Calculated properties

Ag1 Cu1 Mg1 Y1 in F-43m by r2SCAN (remark: metallic, and in good metals electrons carry most of the heat) => bulk/shear modulus ratio 4.03, longitudinal sound velocity 4.03 km s⁻¹, sound velocity v_T (shear mode) 1.74 km s⁻¹, mean sound velocity v_m 1.97 km s⁻¹, Debye temp. 217 K, minimum lattice thermal conductivity 0.57 W/m·K
Au6Zn3Ga in P21/m by r2SCAN => n(Ga 4p) per atom summed over filled states 2.6, DOS-weighted average of E − E_F over occupied Ga 4p states -4.16 eV
C11H9ClN2O2 in P-1 by r2SCAN+rVV10 => volume per atom 10.1 Å³ per atom
Ag2 Al7 Ca1 La2 in R-3m by r2SCAN => volume per atom 20.9 Å³ per atom
Fe1 Ge1 N1 U1 in P4/nmm by r2SCAN => n(Ge 4s) per atom summed over filled states 1.4, DOS-weighted average of E − E_F over occupied Ge 4s states -8.84 eV, n(Ge 4p) per atom summed over filled states 3.0, DOS-weighted average of E − E_F over occupied Ge 4p states -2.78 eV, n(N 2p) per atom summed over filled states 3.6, DOS-weighted average of E − E_F over occupied N 2p states -4.03 eV
double perovskite Ca2ScOsO6 by r2SCAN => Os spin moment magnitude (with SOC) 1.30 μB
Tl3MnCl6 in P-1 by r2SCAN+U+rVV10 => Mn spin moment magnitude (with SOC) 4.37 μB
Ce1 Mn1 O8 P2 in P-3m1 by r2SCAN+U => average atomic basin volume of cerium from Bader analysis 15.9 Å^3, average atomic basin volume of manganese from Bader analysis 10.4 Å^3, average atomic basin volume of phosphorus from Bader analysis 2.7 Å^3, average atomic basin volume of oxygen from Bader analysis 14.9 Å^3
Ru3 V1 in P63/mmc by r2SCAN => electronic DOS at the Fermi energy 1.25 per eV per atom
Fr1 Li1 O4 W1 in I-4 by r2SCAN+U => splitting of the top two valence bands 0.00 eV
C4H6Ag2F6O7S2 in P-1 by HSE06 => calculated minimum direct band gap 4.89 eV, calculated E_g (with SOC) 4.73 eV
As1 Cs1 Rb2 in P63/mmc by HSE06 => calculated energy band gap 0.33 eV
Ho2Cu(SO4)2(TeO3)2 in P-1 by r2SCAN => elastic constant C44 37.7 GPa, elastic constant C55 51.8 GPa, elastic constant C66 32.9 GPa, elastic constant C14 7.5 GPa, elastic constant C15 1.5 GPa, elastic constant C16 11.4 GPa
Ac1 O6 Pu1 Zr1 in P-31c by r2SCAN => minimum Zr–O interatomic distance 2.11 angstrom, minimum Pu–O interatomic distance 2.14 angstrom, minimum Ac–O interatomic distance 2.56 angstrom
ordered PbZr0.5Ti0.5O3 in Pm by r2SCAN => average atomic basin volume of lead from Bader analysis 20.5 Å^3, average atomic basin volume of zirconium from Bader analysis 10.1 Å^3, average atomic basin volume of titanium from Bader analysis 7.2 Å^3, average atomic basin volume of oxygen from Bader analysis 13.2 Å^3
ordered BaIn3.5Al0.5 in P-4m2 by r2SCAN => ρ_calc 6.23 g/cc